## Al<sub>3</sub>Ni<sub>4</sub>W [I4/mmm, #139], -1% axial strain in the [001] direction
HSE06 results
electronic DOS in a window of about ±0.2 eV centered on the Fermi energy: 0.322 states/eV per atom